Calculated properties

HSE06 ΔSCF on r2SCAN+rVV10 geometries run on Ge(100)-(2×1), with one OH and one H on each dimer, and every OH on the same side of the row, N atom (in C11H24HfN3; bonded to 2 C and Hf; accepting an H bond from O; one of 2 alike) of reacted HfCp(NMe2)3 (turned into C11H24HfN3 (with H from the slab, on O)), coverage 0.78 per nm² (remark: its lab check passed, but had no case like this; other products may be lower) finished: EB(N 1s) (adsorbate-free surface E_vac = 0, calibrated to one experimental line) = 401.85 eV
r2SCAN ΔSCF on r2SCAN+rVV10 geometries run on OH-terminated m-ZrO2(-111) (4.5 bridging OH nm⁻²), N atom (bonded to 2 C and Hf, and to Zr of the surface; one of 2 alike) of intact adsorbed HfCp(NMe2)3, surface concentration Γ = 0.75 nm⁻² (remark: its lab check passed, but had no case like this; partly dissociated, with a bond stretched by over 18%; at best metastable, as a reacted form is lower; a bond of the surface opens) finished: EB(N 1s) (adsorbate-free surface E_vac = 0, calibrated to one experimental line) = 402.51 eV
HSE06 ΔSCF on r2SCAN+rVV10 geometries run on AlN(10-10) with one NH2 on each surface Al atom and one H on each surface N atom, surface N atom (bonded to 2 H and Al, and to Al of the adsorbate; 0.1 Å above the adsorbate-free surface's top heavy atom; one of 2 alike) beside intact adsorbed AlCl3, surface concentration Γ = 1.08 nm⁻² (remark: its lab check passed, but had no case like this) finished: EB(N 1s) (adsorbate-free surface E_vac = 0, calibrated to one experimental line) = 403.27 eV, nitrogen 1s core-electron binding energy shift (ΔCEBE) from the same level in the substrate = 2.33 eV
PBEsol ΔSCF on r2SCAN+rVV10 geometries run on bare GaN(10-10), surface N atom (bonded to 3 Ga, and to Si of the adsorbate; level with the adsorbate-free surface's top heavy atom) beside reacted SiH4 (split into SiH3 (on N) and H (on Ga)), coverage 1.01 per nm² (remark: its lab check passed, but had no case like this; other products may be lower) finished: EB(N 1s) (adsorbate-free surface E_vac = 0, calibrated to one experimental line) = 402.63 eV, nitrogen 1s core-electron binding energy shift (ΔCEBE) from the same level in the substrate = 0.55 eV
PBEsol ΔSCF on r2SCAN+rVV10 geometries run on bare β-Si3N4(10-10), surface N atom (bonded to 3 Si; 2.0 Å below the adsorbate-free surface's top heavy atom) beside reacted ZrCl4 (split into Cl2Zr (on N and Si) and 2 × Cl (on Si)), coverage 0.76 per nm² (remark: its lab check passed, but had no case like this; other products may be lower) finished: EB(N 1s) (adsorbate-free surface E_vac = 0, calibrated to one experimental line) = 403.80 eV, nitrogen 1s core-electron binding energy shift (ΔCEBE) from the same level in the substrate = 0.14 eV
HSE06 ΔSCF on r2SCAN+rVV10 geometries run on amorphous HfO2 with 6.7 OH per nm², N atom (in C6H16HfN2; bonded to 2 C and Hf; one of 2 alike) of the adsorbed product of the step O-H* + O-Hf(NEtMe)3* → (O)2Hf(NEtMe)2* + HNEtMe (earlier: Hf(NEtMe)4 binds at O-H and loses NEtMe as HNEtMe), coverage 0.84 per nm² (remark: its lab check passed, but had no case like this; one small patch, and a learned potential made the glass; the product may have lower forms) finished: EB(N 1s) (adsorbate-free surface E_vac = 0, calibrated to one experimental line) = 401.85 eV
HSE06 ΔSCF on r2SCAN+rVV10 geometries run on Si(100)-(2×1), with one NH2 and one H on each dimer, and every NH2 on the same side of the row, surface N atom (bonded to 2 H and Si, and to Si of the adsorbate; donating an H bond to N; 0.1 Å below the adsorbate-free surface's top heavy atom) beside intact adsorbed SiH2I2, coverage 0.85 per nm² (remark: its lab check passed, but had no case like this; at best metastable, as a reacted form is lower) finished: EB(N 1s) (adsorbate-free surface E_vac = 0, calibrated to one experimental line) = 403.30 eV
r2SCAN ΔSCF on r2SCAN+rVV10 geometries run on amorphous Ta2O5 with 4.7 OH per nm², N atom (in C6H18N3Zr; bonded to 2 C and Zr; accepting an H bond from O; one of 3 alike) of the adsorbed product of the step O-H* + Zr(NMe2)4 → O-Zr(NMe2)3* + HNMe2, coverage 0.79 per nm² (remark: its lab check passed, but had no case like this; one small patch, and a learned potential made the glass; the surface is metastable, as it has a lower form; the product may have lower forms) finished: EB(N 1s) (adsorbate-free surface E_vac = 0, calibrated to one experimental line) = 402.56 eV